H$_{2}$O adsorbed on OH-terminated 4H-SiC(0001), with one OH on each top Si atom, not dissociated, surface concentration 1.02E14 cm-2
functional: r2SCAN+rVV10
remark: not checked against measurements; an idealized termination
E$_{slab}$+ads − E$_{slab}$ − E$_{ads}$,free: -0.48 eV

BF$_{3}$(ads) on clean Mo(110), not dissociated, surface concentration 0.89E14 cm-2
functional: rev-vdW-DF2
remark: the same calculation in r2SCAN+rVV10 missed its lab check
E$_{slab}$+ads − E$_{slab}$ − E$_{ads}$,free: -0.65 eV

SiCl$_{2}$ on clean NiAl(110), not dissociated, surface concentration 1.08E14 cm-2
functional: r2SCAN+rVV10
remark: this method missed its lab check
E$_{slab}$+ads − E$_{slab}$ − E$_{ads}$,free: -2.72 eV

CH$_{3}$I surface species on a NbSi$_{2}$(10-12) slab with silicon termination
functional: r2SCAN+rVV10//rev-vdW-DF2
remark: the same calculation in rev-vdW-DF2 missed its lab check
chemisorption or physisorption energy (negative if bound): -0.73 eV
formation energy w.r.t. CH$_{4}$(g) + HI(g) + H$_{2}$(g): 0.00 eV

amorphous SiO$_{2}$ bearing 4.1 Si-CH$_{3}$ per nm², with adsorbed SiHCl$_{3}$, not dissociated, surface concentration 0.69E14 cm-2
functional: RPBE-D3//r2SCAN+rVV10
remark: not checked against measurements; one small patch, and a learned potential made the glass
E$_{slab}$+ads − E$_{slab}$ − E$_{ads}$,free: -0.43 eV

SiH$_{3}$(NiPr$_{2}$)(ads) on clean Rh(111), not dissociated, surface concentration 1.01E14 cm-2
functional: r2SCAN+rVV10
remark: this method missed its lab check; at best metastable, as a reacted form is lower in r2SCAN+rVV10
E$_{slab}$+ads − E$_{slab}$ − E$_{ads}$,free: -1.05 eV

HfCl$_{4}$ adsorption complex on hydroxylated α-Al$_{2}$O$_{3}$(0001) (5.1 terminal OH/nm², 5.1 bridging OH/nm²), not dissociated, surface concentration 0.73E14 cm-2
functional: ωB97M-V//r2SCAN+rVV10
remark: not checked against measurements; a bond of the surface opens
E$_{slab}$+ads − E$_{slab}$ − E$_{ads}$,free: -2.18 eV

2,2,6,6-tetramethyl-3,5-heptanedione (enol) adsorbed on Ru(0001), with a full layer of H in fcc hollows, not dissociated, surface concentration 0.63E14 cm-2
functional: r2SCAN+rVV10
remark: not checked against measurements
E$_{slab}$+ads − E$_{slab}$ − E$_{ads}$,free: -0.80 eV